When delafossite AlCuO₂ [R3̄m] is calculated with r2SCAN+rVV10, the total magnetic moment per atom is 0.00 μ_B/atom. When YNbN2 [P63/mmc] is calculated with r2SCAN+rVV10, the total magnetic moment per atom is 0.00 μ_B/atom. We ran r2SCAN+rVV10 on ordered Hf₀.₅Ti₀.₅IrAs [R3m] and found that its total magnetic moment per atom is 0.00 μ_B/atom. We ran DFT (r2SCAN) on Cs₂SiP₂ [Ibam] and found that its total magnetic moment per atom is 0.00 μ_B/atom. We ran DFT (r2SCAN) on NaRbSiO₃ [P2₁] and found that its total magnetic moment per atom is 0.00 μ_B/atom. We ran r2SCAN+rVV10 on BiRbCs₂Cl₆ [R3̄] and found that its total magnetic moment per atom is 0.00 μ_B/atom. When BiAlB₂O₆ [C2] is calculated with DFT (r2SCAN), the total magnetic moment per atom is 0.00 μ_B/atom. When half-Heusler ErAuSn [F-43m] is calculated with DFT (r2SCAN) (remark: 4f moments left out), the total magnetic moment per atom is 0.00 μ_B/atom.